Compound; System; Method; Remark; Result
Si at the bcc Mo Σ5 (310)[001] symmetric tilt GB; areal solute density 1/0.78 nm⁻²; r2SCAN; only its sign was checked against measurements; "free-surface minus interface segregation energy per solute atom (Rice-Wang, negative = embrittling), with the solute at its as-cleaved surface site -1.02 eV; Δ(2γ_int), solute left at its as-cleaved site -0.21 J/m²"
Zn at the Σ17 (410)[001] symmetric tilt grain boundary in fcc Cu; one solute atom per 0.79 nm²; PBEsol; only its sign in r2SCAN was checked against measurements; free-surface minus interface segregation energy per solute atom (Rice-Wang, negative = embrittling), with the solute at its as-cleaved surface site -0.08 eV
nickel at the Σ7 (21-30)[0001] symmetric tilt grain boundary in hcp ruthenium; areal solute density 1/0.61 nm⁻²; PBEsol; "only its sign in r2SCAN was checked against measurements; the host has moments that may be an artifact"; Rice-Wang strengthening energy per solute atom (positive = strengthening, negative = embrittling), solute in its most stable site on either fracture surface -0.46 eV